Computed values

RbIn2Te4 (space group Cmce, no. 64) | r²SCAN+rVV10 | K0: 18 GPa
CsGa(SeO4)2 (space group C2/m) | r²SCAN+rVV10 | K0: 38 GPa
Cs3RbLi3Te3 (space group P4/nmm, no. 129) | DFT-PBEsol | K0: 9 GPa
alpha-Ti2Be17 | DFT-r2SCAN | K0: 131 GPa